compound  system  theory  remark  result
WCl$_{5}$ at the OH-terminated 4H-SiC(0001) surface, one OH per topmost Si  undissociated, 1.02 molecules/nm²  r2SCAN+rVV10  an idealized termination  q$_{ads}$ (Bader, net) 0.01 e; vacuum level shift ΔE$_{vac}$ due to adsorption 0.12 eV; unsigned net spin moment of the adsorbate by Hirshfeld population analysis 1.00 μB
3C-SiC:Sb (F-43m, 0.926% of C sites, [Sb] = 4.5×10²⁰ cm⁻³)  periodic charge-neutral doping, pristine r2SCAN lattice constants, SOC not included  r²SCAN  the same calculation in HSE06 missed its lab check  Fermi level with the valence band maximum set to zero 1.789 eV; optical effective mass of the conduction electrons 0.326 m0; Drude plasma frequency 1.38 eV